Relaxed structures from a DFT study of W at the coincidence interface of Ir(111) with bcc Ta(110)

They can include metastable forms and reference structures, such as a clean host or a free molecule. Learned potentials proposed many of the starting structures, and made any amorphous part.

A periodic cell (Ir71Ta40W), relaxed in r2SCAN with the first 22 atoms held:
112
Lattice="-4.078 7.0634 0 -6.7967 -7.0634 0 -0.947 -0.6161 22.7645" pbc="T T T"
Ta -8.378 -6.227 19.543
Ta -6.576 -2.019 19.515
Ta -7.019 0.836 19.543
Ta -5.216 5.044 19.515
Ta -5.884 -4.932 19.557
Ta -8.95 -3.5 19.553
Ta -9.434 -0.747 19.55
Ta -3.997 -0.747 19.55
Ta -4.524 2.131 19.557
Ta -7.591 3.563 19.553
Ir -7.077 -4.745 21.827
Ir -8.327 -2.372 21.829
Ir -5.56 -2.445 21.777
Ir -2.89 -2.372 21.829
Ir -2.92 2.25 21.818
Ir -8.357 2.25 21.818
Ir -5.717 2.318 21.827
Ir -4.201 4.618 21.777
Ir -7.022 -0.145 21.869
Ir -1.585 -0.145 21.869
Ir -9.772 0.006 21.919
Ir -4.335 0.006 21.919
Ir -7.439 -4.965 1.341
Ir -8.762 -2.608 1.338
Ir -6.058 -2.575 1.311
Ir -3.324 -2.608 1.337
Ir -10.14 -0.254 1.339
Ir -4.702 -0.252 1.343
Ir -6.073 2.1 1.342
Ir -4.697 4.486 1.313
Ir -7.453 -0.218 1.354
Ir -2.017 -0.217 1.354
Ir -8.811 2.156 1.351
Ir -3.374 2.153 1.358
Ir -4.71 -3.373 3.534
Ir -7.449 1.345 3.531
Ir -1.989 1.346 3.535
Ir -6.077 -5.734 3.552
Ir -7.417 -3.371 3.553
Ir -8.788 -1.025 3.554
Ir -6.074 -1.016 3.554
Ir -3.356 -1.025 3.554
Ir -4.717 1.329 3.557
Ir -6.064 3.685 3.556
Ir -3.35 3.699 3.557
Ir -4.719 6.043 3.553
Ir -8.787 -4.16 5.771
Ir -6.064 -4.168 5.767
Ir -10.15 -1.799 5.774
Ir -7.43 -1.81 5.765
Ir -4.714 -1.795 5.777
Ir -1.993 -1.815 5.773
Ir -8.789 0.541 5.763
Ir -6.063 0.534 5.796
Ir -3.366 0.525 5.781
Ir -0.649 0.549 5.764
Ir -7.43 2.903 5.766
Ir -4.709 2.902 5.765
Ir -7.446 -4.944 7.978
Ir -8.794 -2.554 7.979
Ir -6.045 -2.603 7.962
Ir -3.379 -2.543 7.986
Ir -7.433 -0.252 8.002
Ir -10.178 -0.215 7.982
W -4.745 -0.212 7.997
Ir -2.013 -0.243 8.005
Ir -8.767 2.09 7.957
Ir -6.051 2.11 7.974
Ir -3.348 2.071 7.965
Ir -4.691 4.453 7.962
Ir -4.678 -3.448 10.168
Ir -7.435 -3.305 10.2
Ir -6.131 -1.072 10.241
Ir -3.322 3.624 10.163
Ir -6.069 3.766 10.207
Ir -6.091 -5.693 10.256
Ir -8.884 -0.995 10.3
Ir -3.452 -1.004 10.289
Ir -7.37 1.308 10.272
Ir -1.936 1.299 10.28
Ir -4.73 1.386 10.258
Ir -4.763 5.99 10.255
Ta -7.424 -4.269 12.54
Ta -5.007 -2.685 12.534
Ta -10.942 0.068 12.53
Ta -5.487 0.063 12.524
Ta -8.568 1.499 12.53
Ta -3.125 1.504 12.541
Ta -6.068 2.792 12.545
Ta -3.65 4.377 12.537
Ta -7.873 -1.416 12.571
Ta -2.434 -1.414 12.574
Ta -5.929 -4.899 14.89
Ta -8.925 -3.479 14.862
Ta -6.465 -2.077 14.896
Ta -9.449 -0.655 14.898
Ta -4.01 -0.658 14.9
Ta -7.024 0.762 14.888
Ta -1.59 0.762 14.892
Ta -4.57 2.166 14.894
Ta -7.567 3.582 14.862
Ta -5.106 4.989 14.896
Ta -7.416 -4.196 17.195
Ta -4.997 -2.776 17.183
Ta -7.98 -1.357 17.188
Ta -2.542 -1.357 17.191
Ta -10.954 0.046 17.223
Ta -5.518 0.046 17.223
Ta -8.516 1.465 17.194
Ta -3.08 1.467 17.196
Ta -6.058 2.867 17.196
Ta -3.638 4.288 17.183

A periodic cell (Ir71Ta40W), relaxed in r2SCAN with the first 22 atoms held:
112
Lattice="-4.078 7.0634 0 -6.7967 -7.0634 0 -0.947 -0.6161 22.7645" pbc="T T T"
Ta -8.378 -6.227 19.543
Ta -6.576 -2.019 19.515
Ta -7.019 0.836 19.543
Ta -5.216 5.044 19.515
Ta -5.884 -4.932 19.557
Ta -8.95 -3.5 19.553
Ta -9.434 -0.747 19.55
Ta -3.997 -0.747 19.55
Ta -4.524 2.131 19.557
Ta -7.591 3.563 19.553
Ir -7.077 -4.745 21.827
Ir -8.327 -2.372 21.829
Ir -5.56 -2.445 21.777
Ir -2.89 -2.372 21.829
Ir -2.92 2.25 21.818
Ir -8.357 2.25 21.818
Ir -5.717 2.318 21.827
Ir -4.201 4.618 21.777
Ir -7.022 -0.145 21.869
Ir -1.585 -0.145 21.869
Ir -9.772 0.006 21.919
Ir -4.335 0.006 21.919
Ir -7.432 -4.963 1.338
Ir -8.76 -2.606 1.335
Ir -6.054 -2.575 1.312
Ir -3.322 -2.608 1.337
Ir -10.138 -0.254 1.336
Ir -4.701 -0.253 1.338
Ir -6.075 2.102 1.342
Ir -4.695 4.488 1.314
Ir -7.452 -0.215 1.358
Ir -2.015 -0.216 1.356
Ir -8.804 2.154 1.357
Ir -3.371 2.154 1.357
Ir -6.083 -5.725 3.532
Ir -7.418 -3.384 3.53
Ir -4.702 1.34 3.531
Ir -4.708 -3.362 3.559
Ir -8.785 -1.025 3.551
Ir -6.074 -1.017 3.555
Ir -3.353 -1.025 3.554
Ir -7.434 1.338 3.558
Ir -1.997 1.338 3.555
Ir -6.058 3.685 3.554
Ir -3.342 3.707 3.557
Ir -4.708 6.046 3.554
Ir -7.434 -6.504 5.768
Ir -8.779 -4.158 5.774
Ir -6.064 -4.165 5.763
Ir -10.145 -1.798 5.764
Ir -7.428 -1.793 5.778
Ir -4.707 -1.804 5.768
Ir -1.985 -1.804 5.775
Ir -8.779 0.531 5.778
Ir -6.09 0.546 5.785
Ir -3.357 0.535 5.761
Ir -7.426 2.91 5.771
Ir -4.697 2.898 5.764
Ir -7.416 -4.92 7.976
Ir -6.057 -2.574 7.957
Ir -3.357 -2.572 7.976
Ir -8.78 -2.549 7.985
Ir -10.168 -0.218 7.977
W -7.438 -0.246 8.022
Ir -4.747 -0.209 7.982
Ir -2 -0.245 8.005
Ir -8.747 2.058 7.967
Ir -6.066 2.136 7.972
Ir -3.345 2.068 7.964
Ir -4.669 4.467 7.962
Ir -4.665 -3.438 10.153
Ir -7.411 -3.299 10.222
Ir -6.107 -1.077 10.243
Ir -3.312 3.617 10.158
Ir -6.057 3.768 10.21
Ir -4.754 5.997 10.249
Ir -6.082 -5.684 10.282
Ir -8.885 -1 10.285
Ir -3.442 -0.998 10.298
Ir -7.369 1.322 10.254
Ir -1.929 1.305 10.253
Ir -4.733 1.371 10.282
Ta -7.444 -4.288 12.545
Ta -5.029 -2.714 12.536
Ta -10.955 0.049 12.533
Ta -5.512 0.052 12.538
Ta -8.58 1.473 12.537
Ta -3.138 1.479 12.528
Ta -6.079 2.778 12.545
Ta -3.676 4.354 12.534
Ta -7.879 -1.431 12.564
Ta -2.454 -1.433 12.571
Ta -5.938 -4.912 14.89
Ta -8.939 -3.493 14.863
Ta -6.477 -2.089 14.894
Ta -9.457 -0.671 14.899
Ta -4.022 -0.669 14.902
Ta -7.039 0.751 14.894
Ta -1.602 0.751 14.891
Ta -4.579 2.151 14.893
Ta -7.578 3.571 14.865
Ta -5.117 4.975 14.894
Ta -7.423 -4.202 17.195
Ta -5.003 -2.782 17.183
Ta -7.986 -1.364 17.189
Ta -2.548 -1.363 17.189
Ta -10.959 0.041 17.222
Ta -5.523 0.041 17.223
Ta -8.523 1.46 17.197
Ta -3.085 1.46 17.196
Ta -6.064 2.862 17.196
Ta -3.642 4.28 17.183

A periodic cell (Ir71Ta40W), relaxed in r2SCAN with the first 22 atoms held:
112
Lattice="-4.078 7.0634 0 -6.7967 -7.0634 0 -0.947 -0.6161 22.7645" pbc="T T T"
Ta -8.378 -6.227 19.543
Ta -6.576 -2.019 19.515
Ta -7.019 0.836 19.543
Ta -5.216 5.044 19.515
Ta -5.884 -4.932 19.557
Ta -8.95 -3.5 19.553
Ta -9.434 -0.747 19.55
Ta -3.997 -0.747 19.55
Ta -4.524 2.131 19.557
Ta -7.591 3.563 19.553
Ir -7.077 -4.745 21.827
Ir -8.327 -2.372 21.829
Ir -5.56 -2.445 21.777
Ir -2.89 -2.372 21.829
Ir -2.92 2.25 21.818
Ir -8.357 2.25 21.818
Ir -5.717 2.318 21.827
Ir -4.201 4.618 21.777
Ir -7.022 -0.145 21.869
Ir -1.585 -0.145 21.869
Ir -9.772 0.006 21.919
Ir -4.335 0.006 21.919
Ir -7.432 -4.967 1.343
Ir -8.759 -2.609 1.336
Ir -6.054 -2.577 1.312
Ir -3.319 -2.61 1.332
Ir -10.135 -0.253 1.338
Ir -4.699 -0.252 1.336
Ir -6.071 2.097 1.341
Ir -4.691 4.486 1.311
Ir -7.45 -0.216 1.357
Ir -2.011 -0.215 1.355
Ir -8.806 2.15 1.359
Ir -3.368 2.151 1.362
Ir -7.401 -3.369 3.526
Ir -3.346 -1.039 3.532
Ir -6.065 3.694 3.527
Ir -6.072 -5.733 3.555
Ir -4.702 -3.364 3.554
Ir -8.783 -1.031 3.553
Ir -6.063 -1.017 3.555
Ir -7.427 1.338 3.559
Ir -4.707 1.33 3.552
Ir -1.996 1.337 3.557
Ir -3.341 3.699 3.558
Ir -4.711 6.041 3.556
Ir -7.432 -6.52 5.768
Ir -8.795 -4.165 5.787
Ir -6.062 -4.167 5.76
Ir -10.144 -1.798 5.77
Ir -7.415 -1.81 5.769
Ir -4.699 -1.804 5.769
Ir -1.983 -1.809 5.769
Ir -8.784 0.534 5.771
Ir -6.074 0.549 5.765
Ir -3.351 0.554 5.79
Ir -7.415 2.911 5.766
Ir -4.689 2.892 5.772
Ir -7.429 -4.926 7.977
Ir -8.787 -2.58 7.976
Ir -6.045 -2.637 7.963
Ir -3.342 -2.573 7.977
Ir -10.171 -0.222 7.981
Ir -7.422 -0.229 8.003
Ir -4.726 -0.209 7.982
Ir -2.013 -0.22 8.01
Ir -8.761 2.084 7.96
Ir -6.045 2.132 7.977
W -3.325 2.081 7.982
Ir -4.653 4.423 7.961
Ir -4.655 -3.451 10.156
Ir -7.411 -3.301 10.22
Ir -6.106 -1.071 10.241
Ir -3.288 3.616 10.173
Ir -6.041 3.766 10.216
Ir -4.739 5.992 10.248
Ir -6.079 -5.698 10.27
Ir -8.867 -0.993 10.279
Ir -3.436 -1.004 10.3
Ir -7.356 1.3 10.274
Ir -1.916 1.295 10.262
Ir -4.721 1.36 10.255
Ta -7.445 -4.28 12.545
Ta -5.033 -2.694 12.526
Ta -10.95 0.059 12.535
Ta -5.528 0.056 12.529
Ta -8.579 1.495 12.532
Ta -3.15 1.492 12.524
Ta -6.086 2.788 12.543
Ta -7.895 -1.424 12.565
Ta -2.446 -1.422 12.568
Ta -3.678 4.369 12.552
Ta -5.94 -4.905 14.894
Ta -8.944 -3.484 14.865
Ta -6.479 -2.081 14.891
Ta -9.461 -0.662 14.903
Ta -4.027 -0.66 14.897
Ta -7.041 0.758 14.89
Ta -1.605 0.758 14.887
Ta -4.581 2.16 14.894
Ta -7.584 3.581 14.863
Ta -5.119 4.983 14.898
Ta -7.425 -4.198 17.196
Ta -5.005 -2.777 17.18
Ta -7.985 -1.36 17.19
Ta -2.55 -1.359 17.187
Ta -10.962 0.046 17.221
Ta -5.524 0.046 17.221
Ta -8.524 1.463 17.196
Ta -3.087 1.463 17.195
Ta -6.065 2.866 17.197
Ta -3.643 4.285 17.185

A periodic cell (Ir71Ta40W), relaxed in r2SCAN with the first 22 atoms held:
112
Lattice="-4.078 7.0634 0 -6.7967 -7.0634 0 -0.947 -0.6161 22.7645" pbc="T T T"
Ta -8.378 -6.227 19.543
Ta -6.576 -2.019 19.515
Ta -7.019 0.836 19.543
Ta -5.216 5.044 19.515
Ta -5.884 -4.932 19.557
Ta -8.95 -3.5 19.553
Ta -9.434 -0.747 19.55
Ta -3.997 -0.747 19.55
Ta -4.524 2.131 19.557
Ta -7.591 3.563 19.553
Ir -7.077 -4.745 21.827
Ir -8.327 -2.372 21.829
Ir -5.56 -2.445 21.777
Ir -2.89 -2.372 21.829
Ir -2.92 2.25 21.818
Ir -8.357 2.25 21.818
Ir -5.717 2.318 21.827
Ir -4.201 4.618 21.777
Ir -7.022 -0.145 21.869
Ir -1.585 -0.145 21.869
Ir -9.772 0.006 21.919
Ir -4.335 0.006 21.919
Ir -7.434 -4.963 1.343
Ir -8.76 -2.609 1.341
Ir -6.054 -2.579 1.312
Ir -3.324 -2.611 1.337
Ir -10.137 -0.253 1.336
Ir -4.704 -0.253 1.338
Ir -6.076 2.1 1.344
Ir -4.696 4.484 1.311
Ir -7.455 -0.215 1.355
Ir -2.016 -0.215 1.352
Ir -8.809 2.152 1.359
Ir -3.373 2.154 1.357
Ir -6.064 -1.014 3.533
Ir -2.001 1.323 3.534
Ir -4.723 6.048 3.53
Ir -6.077 -5.734 3.558
Ir -7.422 -3.376 3.554
Ir -4.71 -3.362 3.555
Ir -8.789 -1.028 3.553
Ir -3.354 -1.03 3.552
Ir -7.437 1.334 3.559
Ir -4.712 1.335 3.555
Ir -6.056 3.689 3.553
Ir -3.346 3.704 3.553
Ir -7.443 -6.513 5.77
Ir -6.062 -4.17 5.767
Ir -8.787 -4.149 5.778
Ir -10.134 -1.81 5.78
Ir -7.44 -1.814 5.784
Ir -4.714 -1.8 5.762
Ir -1.984 -1.8 5.767
Ir -8.795 0.536 5.768
Ir -6.08 0.548 5.774
Ir -3.351 0.531 5.769
Ir -7.424 2.906 5.773
Ir -4.704 2.897 5.758
Ir -7.44 -4.893 7.975
W -8.802 -2.576 8.002
Ir -6.049 -2.605 7.957
Ir -3.362 -2.572 7.98
Ir -7.458 -0.265 8.014
Ir -10.158 -0.248 7.979
Ir -4.754 -0.233 7.982
Ir -2.001 -0.243 8.005
Ir -8.769 2.083 7.96
Ir -3.325 2.091 7.954
Ir -6.052 2.155 7.976
Ir -4.675 4.445 7.96
Ir -4.677 -3.447 10.165
Ir -7.414 -3.303 10.204
Ir -3.329 3.619 10.166
Ir -6.066 3.766 10.209
Ir -6.082 -5.689 10.262
Ir -6.114 -1.072 10.264
Ir -8.877 -0.989 10.29
Ir -3.442 -1 10.284
Ir -7.367 1.309 10.264
Ir -1.925 1.308 10.271
Ir -4.729 1.369 10.26
Ir -4.751 5.996 10.257
Ta -7.426 -4.275 12.549
Ta -5.008 -2.684 12.537
Ta -10.942 0.064 12.53
Ta -5.51 0.069 12.533
Ta -8.566 1.504 12.53
Ta -3.13 1.497 12.53
Ta -6.065 2.799 12.544
Ta -3.647 4.378 12.545
Ta -7.871 -1.424 12.57
Ta -2.441 -1.413 12.564
Ta -5.93 -4.899 14.892
Ta -8.926 -3.483 14.864
Ta -6.467 -2.074 14.896
Ta -9.451 -0.658 14.9
Ta -4.014 -0.657 14.9
Ta -7.032 0.763 14.893
Ta -1.593 0.763 14.894
Ta -4.572 2.164 14.891
Ta -7.569 3.584 14.866
Ta -5.11 4.988 14.894
Ta -7.419 -4.196 17.196
Ta -4.998 -2.776 17.184
Ta -7.982 -1.356 17.189
Ta -2.544 -1.357 17.189
Ta -10.957 0.046 17.224
Ta -5.52 0.046 17.223
Ta -8.519 1.466 17.197
Ta -3.082 1.465 17.197
Ta -6.06 2.868 17.196
Ta -3.638 4.287 17.183

A periodic cell (Ir71Ta40W), relaxed in r2SCAN with the first 22 atoms held:
112
Lattice="-4.078 7.0634 0 -6.7967 -7.0634 0 -0.947 -0.6161 22.7645" pbc="T T T"
Ta -8.378 -6.227 19.543
Ta -6.576 -2.019 19.515
Ta -7.019 0.836 19.543
Ta -5.216 5.044 19.515
Ta -5.884 -4.932 19.557
Ta -8.95 -3.5 19.553
Ta -9.434 -0.747 19.55
Ta -3.997 -0.747 19.55
Ta -4.524 2.131 19.557
Ta -7.591 3.563 19.553
Ir -7.077 -4.745 21.827
Ir -8.327 -2.372 21.829
Ir -5.56 -2.445 21.777
Ir -2.89 -2.372 21.829
Ir -2.92 2.25 21.818
Ir -8.357 2.25 21.818
Ir -5.717 2.318 21.827
Ir -4.201 4.618 21.777
Ir -7.022 -0.145 21.869
Ir -1.585 -0.145 21.869
Ir -9.772 0.006 21.919
Ir -4.335 0.006 21.919
Ir -7.429 -4.963 1.346
Ir -8.753 -2.609 1.336
Ir -6.052 -2.576 1.312
Ir -3.319 -2.609 1.336
Ir -10.133 -0.251 1.338
Ir -4.697 -0.252 1.34
Ir -6.071 2.098 1.343
Ir -4.689 4.487 1.307
Ir -7.448 -0.216 1.356
Ir -2.012 -0.213 1.353
Ir -8.804 2.151 1.359
Ir -3.366 2.15 1.357
Ir -4.688 -3.352 3.532
Ir -3.35 3.709 3.531
Ir -4.707 6.032 3.529
Ir -6.07 -5.732 3.555
Ir -7.409 -3.377 3.555
Ir -8.785 -1.028 3.557
Ir -6.065 -1.022 3.554
Ir -3.341 -1.02 3.554
Ir -7.433 1.338 3.559
Ir -4.704 1.334 3.555
Ir -1.99 1.34 3.556
Ir -6.053 3.686 3.551
Ir -7.434 -6.504 5.784
Ir -8.763 -4.168 5.782
Ir -6.071 -4.175 5.784
Ir -10.139 -1.801 5.764
Ir -7.419 -1.802 5.771
Ir -4.698 -1.803 5.772
Ir -1.975 -1.811 5.768
Ir -8.782 0.528 5.769
Ir -3.346 0.535 5.764
Ir -6.071 0.551 5.777
Ir -7.42 2.905 5.762
Ir -4.69 2.905 5.764
W -7.41 -4.926 7.988
Ir -8.759 -2.608 7.98
Ir -6.039 -2.623 7.964
Ir -3.357 -2.593 7.977
Ir -10.18 -0.186 7.983
Ir -7.435 -0.248 8.007
Ir -4.714 -0.195 7.982
Ir -1.99 -0.246 8.003
Ir -8.768 2.09 7.962
Ir -6.054 2.14 7.98
Ir -3.305 2.081 7.965
Ir -4.661 4.459 7.959
Ir -4.649 -3.447 10.174
Ir -7.4 -3.284 10.212
Ir -6.101 -1.06 10.245
Ir -3.289 3.624 10.167
Ir -6.041 3.767 10.201
Ir -6.063 -5.688 10.262
Ir -8.864 -0.991 10.294
Ir -3.433 -0.998 10.28
Ir -7.355 1.302 10.273
Ir -1.92 1.299 10.261
Ir -4.711 1.377 10.276
Ir -4.739 5.998 10.251
Ta -7.451 -4.303 12.538
Ta -5.049 -2.699 12.531
Ta -10.959 0.046 12.537
Ta -5.527 0.061 12.533
Ta -8.575 1.483 12.54
Ta -3.153 1.488 12.539
Ta -6.096 2.786 12.538
Ta -3.682 4.362 12.534
Ta -7.895 -1.432 12.574
Ta -2.461 -1.426 12.563
Ta -5.945 -4.91 14.892
Ta -8.944 -3.492 14.863
Ta -6.483 -2.086 14.897
Ta -9.466 -0.668 14.903
Ta -4.03 -0.666 14.898
Ta -7.045 0.754 14.891
Ta -1.607 0.754 14.893
Ta -4.588 2.156 14.89
Ta -7.588 3.575 14.863
Ta -5.125 4.98 14.894
Ta -7.426 -4.201 17.197
Ta -5.005 -2.78 17.183
Ta -7.99 -1.364 17.19
Ta -2.552 -1.362 17.188
Ta -10.964 0.042 17.223
Ta -5.527 0.042 17.222
Ta -8.526 1.462 17.196
Ta -3.088 1.462 17.196
Ta -6.066 2.864 17.194
Ta -3.646 4.283 17.182

A periodic cell (Ir71Ta40W), relaxed in r2SCAN with the first 22 atoms held:
112
Lattice="-4.078 7.0634 0 -6.7967 -7.0634 0 -0.947 -0.6161 22.7645" pbc="T T T"
Ta -8.378 -6.227 19.543
Ta -6.576 -2.019 19.515
Ta -7.019 0.836 19.543
Ta -5.216 5.044 19.515
Ta -5.884 -4.932 19.557
Ta -8.95 -3.5 19.553
Ta -9.434 -0.747 19.55
Ta -3.997 -0.747 19.55
Ta -4.524 2.131 19.557
Ta -7.591 3.563 19.553
Ir -7.077 -4.745 21.827
Ir -8.327 -2.372 21.829
Ir -5.56 -2.445 21.777
Ir -2.89 -2.372 21.829
Ir -2.92 2.25 21.818
Ir -8.357 2.25 21.818
Ir -5.717 2.318 21.827
Ir -4.201 4.618 21.777
Ir -7.022 -0.145 21.869
Ir -1.585 -0.145 21.869
Ir -9.772 0.006 21.919
Ir -4.335 0.006 21.919
Ir -7.432 -4.963 1.343
Ir -8.757 -2.611 1.337
Ir -6.053 -2.579 1.311
Ir -3.321 -2.611 1.336
Ir -10.138 -0.252 1.338
Ir -4.698 -0.252 1.336
Ir -6.075 2.102 1.34
Ir -4.695 4.487 1.316
Ir -7.454 -0.216 1.352
Ir -2.012 -0.215 1.355
Ir -8.807 2.152 1.36
Ir -3.368 2.155 1.358
Ir -8.777 -1.02 3.532
Ir -3.358 -1.021 3.533
Ir -4.713 1.318 3.53
Ir -6.072 -5.736 3.555
Ir -7.418 -3.375 3.552
Ir -4.701 -3.361 3.556
Ir -6.072 -1.022 3.551
Ir -7.429 1.34 3.558
Ir -2 1.337 3.562
Ir -6.053 3.688 3.55
Ir -3.347 3.703 3.555
Ir -4.71 6.043 3.555
Ir -7.44 -6.511 5.774
Ir -8.78 -4.164 5.766
Ir -6.059 -4.163 5.769
Ir -10.16 -1.806 5.786
Ir -7.429 -1.807 5.764
Ir -4.704 -1.792 5.764
Ir -1.975 -1.814 5.782
Ir -8.787 0.534 5.769
Ir -6.075 0.547 5.771
Ir -3.354 0.537 5.766
Ir -7.423 2.905 5.761
Ir -4.705 2.915 5.779
Ir -7.422 -4.928 7.975
Ir -8.804 -2.569 7.984
Ir -6.039 -2.61 7.961
Ir -3.355 -2.578 7.973
Ir -7.453 -0.264 8.007
Ir -1.989 -0.278 8.01
Ir -10.183 -0.228 7.984
Ir -4.731 -0.212 7.98
Ir -8.748 2.102 7.962
Ir -3.341 2.118 7.954
Ir -6.049 2.154 7.97
W -4.677 4.451 7.985
Ir -4.669 -3.443 10.165
Ir -7.412 -3.303 10.206
Ir -6.108 -1.067 10.242
Ir -3.291 3.62 10.175
Ir -6.068 3.767 10.205
Ir -4.743 6.001 10.247
Ir -6.08 -5.691 10.267
Ir -8.876 -0.994 10.306
Ir -3.431 -0.992 10.296
Ir -7.363 1.308 10.258
Ir -1.92 1.309 10.261
Ir -4.72 1.377 10.274
Ta -7.444 -4.276 12.541
Ta -5.027 -2.701 12.535
Ta -10.961 0.075 12.54
Ta -5.514 0.052 12.532
Ta -8.574 1.484 12.53
Ta -3.142 1.489 12.528
Ta -6.078 2.773 12.547
Ta -3.687 4.383 12.538
Ta -7.886 -1.432 12.57
Ta -2.455 -1.427 12.573
Ta -5.938 -4.908 14.891
Ta -8.942 -3.483 14.861
Ta -6.475 -2.084 14.896
Ta -9.463 -0.662 14.902
Ta -4.024 -0.665 14.904
Ta -7.037 0.753 14.891
Ta -1.605 0.758 14.892
Ta -4.579 2.156 14.892
Ta -7.579 3.572 14.864
Ta -5.121 4.98 14.902
Ta -7.424 -4.199 17.194
Ta -5.003 -2.781 17.183
Ta -7.987 -1.361 17.189
Ta -2.549 -1.361 17.19
Ta -10.962 0.043 17.223
Ta -5.524 0.042 17.223
Ta -8.522 1.461 17.196
Ta -3.086 1.463 17.196
Ta -6.063 2.863 17.197
Ta -3.644 4.285 17.184

A periodic cell (Ir71Ta40W), relaxed in r2SCAN with the first 22 atoms held:
112
Lattice="-4.078 7.0634 0 -6.7967 -7.0634 0 -0.947 -0.6161 22.7645" pbc="T T T"
Ta -8.378 -6.227 19.543
Ta -6.576 -2.019 19.515
Ta -7.019 0.836 19.543
Ta -5.216 5.044 19.515
Ta -5.884 -4.932 19.557
Ta -8.95 -3.5 19.553
Ta -9.434 -0.747 19.55
Ta -3.997 -0.747 19.55
Ta -4.524 2.131 19.557
Ta -7.591 3.563 19.553
Ir -7.077 -4.745 21.827
Ir -8.327 -2.372 21.829
Ir -5.56 -2.445 21.777
Ir -2.89 -2.372 21.829
Ir -2.92 2.25 21.818
Ir -8.357 2.25 21.818
Ir -5.717 2.318 21.827
Ir -4.201 4.618 21.777
Ir -7.022 -0.145 21.869
Ir -1.585 -0.145 21.869
Ir -9.772 0.006 21.919
Ir -4.335 0.006 21.919
Ir -7.431 -4.965 1.34
Ir -8.759 -2.611 1.337
Ir -6.053 -2.579 1.311
Ir -3.32 -2.61 1.337
Ir -10.135 -0.254 1.338
Ir -4.701 -0.255 1.335
Ir -6.074 2.098 1.34
Ir -4.694 4.486 1.311
Ir -7.452 -0.217 1.355
Ir -2.014 -0.216 1.357
Ir -3.37 2.149 1.361
Ir -8.807 2.152 1.356
Ir -7.413 -3.377 3.549
Ir -6.07 -1.024 3.548
Ir -3.35 -1.031 3.548
Ir -4.712 1.33 3.546
Ir -1.997 1.333 3.542
Ir -6.057 3.685 3.548
Ir -3.345 3.703 3.549
Ir -4.71 6.039 3.55
Ir -6.068 -5.734 3.551
Ir -4.704 -3.364 3.552
Ir -8.786 -1.029 3.553
Ir -7.435 1.336 3.553
Ir -8.782 -4.179 5.736
Ir -6.063 0.554 5.741
Ir -6.061 -4.171 5.768
Ir -10.143 -1.804 5.762
Ir -7.426 -1.811 5.77
Ir -4.71 -1.805 5.769
Ir -1.984 -1.81 5.77
Ir -8.784 0.529 5.765
Ir -3.351 0.529 5.759
Ir -0.647 0.549 5.75
Ir -7.421 2.9 5.769
Ir -4.698 2.897 5.761
Ir -7.425 -4.928 7.974
Ir -8.799 -2.58 7.984
Ir -6.042 -2.622 7.968
Ir -3.356 -2.579 7.985
Ir -7.438 -0.258 8.019
Ir -10.161 -0.228 7.996
Ir -4.741 -0.219 7.975
Ir -2.002 -0.248 8.005
Ir -8.768 2.09 7.958
Ir -6.064 2.13 7.985
Ir -3.325 2.079 7.956
Ir -4.689 4.444 7.955
Ir -4.672 -3.451 10.169
Ir -7.44 -3.264 10.218
W -8.877 -0.986 10.167
Ir -3.313 3.619 10.162
Ir -6.054 3.774 10.21
Ir -6.065 -5.719 10.261
Ir -6.095 -1.072 10.257
Ir -3.436 -0.998 10.292
Ir -7.372 1.27 10.297
Ir -1.918 1.308 10.26
Ir -4.731 1.353 10.264
Ir -4.731 5.987 10.257
Ta -7.422 -4.255 12.541
Ta -5.01 -2.685 12.532
Ta -10.951 0.074 12.54
Ta -5.508 0.076 12.538
Ta -8.576 1.494 12.545
Ta -3.129 1.505 12.524
Ta -6.07 2.801 12.542
Ta -3.649 4.387 12.533
Ta -7.874 -1.396 12.603
Ta -2.442 -1.412 12.563
Ta -5.937 -4.894 14.896
Ta -8.937 -3.485 14.87
Ta -6.483 -2.064 14.885
Ta -9.456 -0.65 14.915
Ta -4.02 -0.653 14.899
Ta -7.03 0.782 14.91
Ta -1.599 0.765 14.897
Ta -4.569 2.17 14.889
Ta -7.571 3.591 14.868
Ta -5.111 4.996 14.897
Ta -7.421 -4.192 17.2
Ta -5.003 -2.772 17.184
Ta -7.985 -1.353 17.194
Ta -2.548 -1.355 17.19
Ta -10.959 0.049 17.224
Ta -5.521 0.047 17.227
Ta -8.521 1.473 17.203
Ta -3.083 1.469 17.195
Ta -6.061 2.871 17.194
Ta -3.641 4.289 17.186
